Computed values

compound & system & theory & remark & result \\
\hline
reaction Mo((CH3)3CN)2(CH3NCH2)(N(CH3)2)* → Mo((CH3)3CN)2(N(CH3)2)* + CH3NCH2* on Mo(321) & - & rev-vdW-DF2 & this method puts whole depositions too far uphill & reaction energy (each species adsorbed separately) -1.39 eV \\
otherwise H-covered Si(001)-2×1, with its top layer of Ge & reaction Cl* + H* → HCl(g) (recombinative desorption) at the two atoms of one dimer (Ge-Cl and Ge-H), 2.36 nm² cell & ωB97M-V//r2SCAN+rVV10 & not checked against measurements & reaction energy (to the separated products) 2.29 eV; reaction energy (to the adsorbed products, before desorption) 1.95 eV; desorption energy of the gaseous product 0.33 eV \\
the reaction RuOF2* → RuF2* + O* on Ru(0001) & - & RPBE//rev-vdW-DF2 & this method puts whole depositions too far uphill & reaction energy (each species adsorbed separately) -0.58 eV \\
CH$_3$CH$_2$NHCH$_3$* dissociation to CH$_3$CHNHCH$_3$* + H* at the (111) surface of rhodium & - & RPBE//rev-vdW-DF2 & not checked against measurements & reaction energy (each species adsorbed separately) -0.04 eV \\